{"compound": "α-cristobalite SiO2(101) with 4.9 single silanols per nm²", "system": "N atom (in C2H9N2Si; bonded to 2 H and Si; accepting an H bond from O, donating an H bond to O) of the adsorbed product of the step O-SiH(NMe2)2* + NH3 → O-SiH(NH2)(NMe2)* + HNMe2 (earlier: SiH(NMe2)3 binds at O-H and loses NMe2 as HNMe2), coverage 0.61 per nm²", "method": "PBEsol ΔSCF on r2SCAN+rVV10 geometries", "remark": "its lab check passed, but had no case like this; the product may have lower forms", "N 1s binding energy (referenced to the vacuum level of the adsorbate-free surface, calibrated to one measured line) [eV]": 404.83}
{"compound": "Cu", "space_group": "No. 225", "system": "(100) cleavage through a layer of substitutional Sb on Cu sites, antimony sheet concentration 3.92/nm², equivalent to 1 in every 4 primitive planar cells, neutral supercell, to be split at an interlayer distance of 1.79 Å, Sb in the still intact crystal", "method": "DFT-r2SCAN", "remark": "estimated from the stress that remains", "out-of-plane expansion at the sheet [Å]": 0.35}
{"compound": "gallium zinc oxide (amorphous, 1 Ga per 2 Zn)", "system": "Zn atom (bonded to 4 O; to 3 O without the defect; 2.75 Å from the defect) at interstitial H (charge +1; as a hydroxyl; nearest metals Zn at 2.3 Å, Zn at 2.4 Å, Ga at 2.5 Å, Zn at 2.8 Å and Zn at 3.0 Å)", "method": "LAK on r2SCAN geometries", "remark": "such values missed their lab check; a learned potential made the glass", "electric quadrupole interaction constant C_Q(⁶⁷Zn) [MHz]": 40.8}
{"compound": "reaction Al(Me-amd)(C2H5)2* → Al(Me-amd)(C2H5)* + C2H5* on Al-terminated NiAl(100)", "system": "Me-amd: N,N'-dimethylacetamidinate", "method": "RPBE//rev-vdW-DF2", "E_a,app (from the gas-phase reactant) [eV]": -0.54}